DFT results

r2SCAN predicts that an O atom (bonded to 3 In and 1 Zn; 3.08 Å from the defect) at an O vacancy holding one H (charge +1; as H on metal; the missing O was bonded to 1 In and 2 Zn; nearest metals Zn at 1.8 Å, In at 2.2 Å, Zn at 2.3 Å, In at 2.8 Å and Ga at 3.1 Å) in amorphous InGaZnO4 cooled from the melt at 270 K/ps (remark: not checked against measurements; a learned potential made the glass; includes a lasting rearrangement of the glass; without the cell's charged background, about 0.2 eV higher per unit of positive charge; with the core hole its sign may differ) has an initial-state O 1s binding-energy shift (relative to its element's mean in the defect-free film) of 0.57 eV and an initial-state O 1s binding-energy shift (relative to the same atom without the defect) of 0.35 eV.